Ni₅Al₃ (Cmmm, #65), a < b setting
functional: PBEsol
remark: not checked against measurements
G/A (ballistic) across (111): 0.627 ×10¹⁵ S/m²
ballistic conductance per area, mean over all planes: 0.604 ×10¹⁵ S/m²

Pd₂B (Pnnm, #58), DFT-r2SCAN optimised structure, c_0 < a_0 < b_0
functional: r2SCAN + spin-orbit coupling
G/A (ballistic) across (001): 0.428 ×10¹⁵ S/m²
G/A (ballistic) across (100): 0.576 ×10¹⁵ S/m²
G/A (ballistic) across (010): 0.849 ×10¹⁵ S/m²
G/A (ballistic) across (110): 0.690 ×10¹⁵ S/m²
G/A (ballistic) across (101): 0.516 ×10¹⁵ S/m²
G/A (ballistic) across (011): 0.543 ×10¹⁵ S/m²

BaPdSi (P2₁3, #198), r2SCAN-relaxed structure
functional: LAK
G/A (ballistic) across (001): 0.158 ×10¹⁵ S/m²
G/A (ballistic) across (110): 0.163 ×10¹⁵ S/m²
G/A (ballistic) across (111): 0.165 ×10¹⁵ S/m²

Zr₅NiSb₃ (P6₃/mcm, #193), r2SCAN-relaxed structure
functional: PBEsol
G/A (ballistic) across (0001): 0.676 ×10¹⁵ S/m²
G/A (ballistic) across (10-10): 0.255 ×10¹⁵ S/m²
G/A (ballistic) across (11-20): 0.256 ×10¹⁵ S/m²
G/A (ballistic) across (10-11): 0.565 ×10¹⁵ S/m²

Rh₂MoO₆ (P4₂/mnm, #136), r2SCAN-relaxed structure
functional: PBEsol
remark: it has a gap, or nearly one, in some functional, so may be no metal
G/A (ballistic) across (001): 0.270 ×10¹⁵ S/m²
G/A (ballistic) across (100): 0.290 ×10¹⁵ S/m²
G/A (ballistic) across (110): 0.296 ×10¹⁵ S/m²
G/A (ballistic) across (101): 0.299 ×10¹⁵ S/m²
G/A (ballistic) across (111): 0.299 ×10¹⁵ S/m²

Ta₂N (P-3m1, #164)
functional: RPBE
remark: not checked against measurements
G/A (ballistic) across (0001): 0.859 ×10¹⁵ S/m²
G/A (ballistic) across (10-10): 0.681 ×10¹⁵ S/m²
G/A (ballistic) across (11-20): 0.679 ×10¹⁵ S/m²
G/A (ballistic) across (10-11): 0.724 ×10¹⁵ S/m²
ballistic conductance per area, mean over all planes: 0.733 ×10¹⁵ S/m²

Lu2Ni12P7 (P-6), r2SCAN structure
functional: LAK
G/A (ballistic) across (0001): 0.422 ×10¹⁵ S/m²
G/A (ballistic) across (10-10): 0.162 ×10¹⁵ S/m²
G/A (ballistic) across (11-20): 0.164 ×10¹⁵ S/m²
G/A (ballistic) across (10-11): 0.389 ×10¹⁵ S/m²

LuCuSb2 (P4/nmm), r2SCAN structure
functional: PBEsol
G/A (ballistic) across (001): 0.235 ×10¹⁵ S/m²
G/A (ballistic) across (100): 0.508 ×10¹⁵ S/m²
G/A (ballistic) across (110): 0.450 ×10¹⁵ S/m²
G/A (ballistic) across (101): 0.479 ×10¹⁵ S/m²
G/A (ballistic) across (111): 0.438 ×10¹⁵ S/m²

Mg₂TiIr₅B₂ (P4/mbm, #127), r2SCAN-relaxed structure
functional: LAK
G/A (ballistic) across (001): 0.439 ×10¹⁵ S/m²
G/A (ballistic) across (100): 0.264 ×10¹⁵ S/m²
G/A (ballistic) across (110): 0.251 ×10¹⁵ S/m²
G/A (ballistic) across (101): 0.426 ×10¹⁵ S/m²
G/A (ballistic) across (111): 0.420 ×10¹⁵ S/m²

Ca₂Pd₂Cd (Immm, #71), structure optimized with r2SCAN, axes chosen so that c > b > a
functional: PBEsol
G/A (ballistic) across (111): 0.575 ×10¹⁵ S/m²

Li₃Zn₂Sn₄ (P6₃/mmc, #194), r2SCAN-relaxed structure
functional: PBEsol
G/A (ballistic) across (0001): 0.179 ×10¹⁵ S/m²
G/A (ballistic) across (10-10): 0.263 ×10¹⁵ S/m²
G/A (ballistic) across (11-20): 0.259 ×10¹⁵ S/m²
G/A (ballistic) across (10-11): 0.260 ×10¹⁵ S/m²

Y₂Ni₂Sn (Immm, #71), structure optimized with r2SCAN, axes chosen so that c > b > a
functional: r2SCAN + spin-orbit coupling
G/A (ballistic) across (111): 0.473 ×10¹⁵ S/m²

CrB-type VB, DFT-r2SCAN optimised structure, c_0 < a_0 < b_0
functional: r²SCAN
G/A (ballistic) across (001): 0.606 ×10¹⁵ S/m²
G/A (ballistic) across (100): 0.472 ×10¹⁵ S/m²
G/A (ballistic) across (010): 0.599 ×10¹⁵ S/m²
G/A (ballistic) across (110): 0.491 ×10¹⁵ S/m²
G/A (ballistic) across (101): 0.536 ×10¹⁵ S/m²
G/A (ballistic) across (011): 0.607 ×10¹⁵ S/m²

La₃Pd₄Si₄ (Immm, #71), structure optimized with r2SCAN, axes chosen so that c > b > a
functional: PBEsol
G/A (ballistic) across (111): 0.498 ×10¹⁵ S/m²

Li₂Sb (P-62c, #190), r2SCAN-relaxed structure
functional: r2SCAN + spin-orbit coupling
G/A (ballistic) across (0001): 0.259 ×10¹⁵ S/m²
G/A (ballistic) across (10-10): 0.0432 ×10¹⁵ S/m²
G/A (ballistic) across (11-20): 0.0430 ×10¹⁵ S/m²
G/A (ballistic) across (10-11): 0.192 ×10¹⁵ S/m²

Ca2MgPd2 (Immm), r2SCAN structure, axes a < b < c
functional: HSE06
G/A (ballistic) across (111): 0.551 ×10¹⁵ S/m²